Simulation summary

At the PET-OMat-S (machine-learned potential) level, Lu3 S4 Te2 Y1 [C2] shows a S-wave velocity of the polycrystalline material of 2.082 km s⁻¹ and a Debye temperature from elastic constants of 224.8 K.
According to r2SCAN, the neutral Mo vacancy (next to 5 S and 1 Te) in a sheet of Mo3 S5 Te1 (supercell of 27 atoms) (remark: doubtful: the moment doesn't fit the electron count, so bands are partly filled on this k-mesh) has a net spin magnetization integrated over the cell of 1.5 μ_B and a largest local spin magnetic moment μ_spin of 0.244 μ_B.
At the r2SCAN+D3(BJ)-ATM level, AgP3O8 [C2/m] (remark: doubtful: it relaxed to a cell whose proportions differ from the given one's by over 8%) shows a V/N of 11.5 Å³/atom.
At the r2SCAN level, the (100) surface of perovskite SrIrO3 [Pnma] (11.2 Å film) shows a mean nearest-neighbor separation of 2.038 Å, an extent of the slab's atomic coordinates along the surface normal of 10.74 Å and a smallest interatomic separation of 1.817 Å.
According to HSE03, Ba3 Ga2 Zn4 [C2/m] has a density of states within about 0.4 eV of the Fermi energy of 0.677 states/eV per atom.
According to r2SCAN, a neutral Si self-interstitial in Ba5 Ga5 Si1 [P-6m2] (supercell of 33 atoms) has a density of states within about 0.4 eV of the Fermi energy of 0.408 states/eV per atom.
According to HISS, B1 C3 Ga4 Zr8 [R-3m] (remark: doubtful: it includes the strain energy of another functional's geometry) has an E_mix (ref. Zr2GaC and Zr2GaB, both R-3m) of -5.725 meV/atom.
According to PBEsol, the (11-20) facet of Au1 Ga1 [P6_3/mmc] (slab thickness = 3.8 Å) has a surface energy per unit area of 0.94 J/m^2.
At the r2SCAN level, Sn replacing Sb in Al1 Sb1 Te3 [P-1] (1 in every 6 substituted) shows an a of 4.061 Å, a b lattice parameter of 8.196 Å, a c of 10.98 Å, a mean dopant-site bond length (CN = 6) of 3.184 Å and an atomic volume change ΔΩ/Ω0 of -1.075 %.
At the PBEsol level, CoPt2 [I4/mmm] shows a magnetic moment per atom of 0.86 μB per atom.
According to r2SCAN+rVV10, the (001) surface of Ni5GeAs2 [Immm] (16.8 Å film) has a density of states within about 0.2 eV of the Fermi energy of 0.567 states/eV per atom.
At the HSE06 level, a neutral H interstitial in Hf2S3 [R-3] (30-atom cell, S-rich) (remark: doubtful: it includes the strain energy of another functional's geometry) shows a defect formation enthalpy ΔHf of 0.41 eV.